CmHI2 (R3m) by r2SCAN+rVV10 -> electron density of states mass 23 m_e, effective density of conduction states at 300 K 2.7e+21 per cm³, distance to the next conduction band of its spin 0.00 eV, hole mass 1.3 m_e, hole density of states mass 1.7 m_e, effective density of valence states at 300 K 5.7e+19 per cm³